## GeSi3 (space group P2/m), (100) plane strained biaxially by -2.4%
Tersoff (force field) results
energy difference ΔE with respect to the unstrained lattice: 15.82 meV per atom
average in-plane normal stress (+ tensile, − compressive): -5.267 GPa

## NaBa3BiO6 (space group R-3c), under uniaxial strain of +1% in the [1-100] direction
MACE-MPA-0 (machine-learned potential) results
energy difference ΔE with respect to the unstrained lattice: 0.482 meV per atom
uniaxial stress (+ tensile, − compressive): 0.861 GPa